Computed values

Task: estimate the r²SCAN shifted to the HSE06 gap result for Zn₂MgBaF₈ (space group P1̄).
Answer: refractive index at 589 nm (at 35° from b) 1.45, refractive index at 589 nm (at 37° from a) 1.47 and refractive index at 589 nm (at 25° from c) 1.48

Task: estimate the r²SCAN+rVV10 shifted to the HSE06 gap result for SnSr₄I₄ (space group C2/m).
Answer: refractive index at 589 nm (along b) 2.58, refractive index at 589 nm (at 7° from c) 2.82 and refractive index at 589 nm (nearly perpendicular to the bc plane) 3.10